Computed values

GeSeS [Pc] | TM | electron effective mass 0.63 electron masses
FeIr2(11-20) surface [P-3m1], 6.7 Å film | vdW-DF-cx | work function 4.40 eV
Sc2Pt3Al [R-3m] | PBEsol | density of states within about 0.4 eV of the Fermi level 0.568 states/eV per atom
CdSnSb2, (110) thin film, about 14 Å thick | r2SCAN | ionization energy 4.76 eV
BaZn3Ga [I4mm] | PBEsol | density of states within about 0.2 eV of the Fermi level 0.592 states/eV per atom | shear modulus (Hill average) 24.69 GPa | Young's modulus (Hill average) 64.15 GPa | elastic constant C11 104.1 GPa | elastic constant C12 12.58 GPa | elastic constant C13 43.80 GPa
K2NaCdF6(100) surface [I4/m], 9.0 Å film | HISS | work function 9.37 eV
KTlAu2Te2(11-20) surface [P-3m1], 9.3 Å film | PBEsol | ionization energy 4.42 eV
Ca3Mg2Ga(010) surface [Cmmm], 16.1 Å film | HSE06 | density of states within about 0.2 eV of the Fermi level 0.520 states/eV per atom
alpha-PbO2-type SnO2 [Pbcn], (110) surface, 7.3 Å film | HSE06 | mean distance to the nearest neighbour 1.989 Å | distance between the film's outermost nuclei 6.066 Å | shortest distance between two atoms 1.939 Å
Li3OsO4(010) surface [C2/m], 7.2 Å film | r2SCAN (remark: not the ground state; doubtful) | magnetic moment 0.14 μB per atom
Pt3Cu2Al10 [C2/m] | BEEF-vdW (remark: doubtful: the k-mesh, or the interpolation on it, may be too coarse) | density of states within about 0.4 eV of the Fermi level 0.359 states/eV per atom
KBiSTe(11-20) surface [R3m], 8.6 Å film | HSE12 | electron affinity 2.44 eV